DFT results

[Ir(OH)4(H2O)2]⁰(aq), spin-1/2 octahedral complex / ωB97M-V/SMD//B3LYP-D4 with no outer waters / Ir–OH Wiberg bond index (min): 0.57 / highest WBI among the Ir–OH bonds: 0.73 / lowest Ir–O(H2O) WBI: 0.27 / maximum iridium–water bond order (Wiberg): 0.28